DFT results

r²SCAN predicts that Ti at the Σ9 (114)[1$\bar{1}$0] symmetric tilt boundary in face-centred cubic Cu (occupying Cu lattice sites, 3.69 solutes per nm²) (remark: a lower structure may exist) has a nearest-neighbor Ti-Ti distance (shortest) of 2.53 Å, a minimum Ti-Cu distance of 2.64 Å, a Bader partial charge on the Ti solute of 1.11 e and an expansion normal to the boundary relative to the clean boundary of 0.15 Å.
r²SCAN predicts that the Σ13 (31-40)[0001] symmetric tilt grain boundary in hcp Ti (remark: a lower structure may exist) has a nearest-neighbor Ti-Ti distance (shortest) of 2.59 Å.